First-principles data

Calculations on gaseous InCl2(hmds) (name: (bis(trimethylsilyl)amido)dichloroindium) with binary-encounter-Bethe (BEB) theory on G0W0 levels//ωB97X-D3(BJ) (remark: this method missed its lab check) yield a maximum total ionisation cross section by electron impact of 38.3 Å².

Calculations on gaseous TeCl(OSiMe3) (name: chloro(trimethylsiloxo)tellurium) with binary-encounter-Bethe (BEB) theory on G0W0 levels//ωB97X-D3(BJ) (remark: this method missed its lab check) yield a maximum total ionisation cross section by electron impact of 23.1 Å².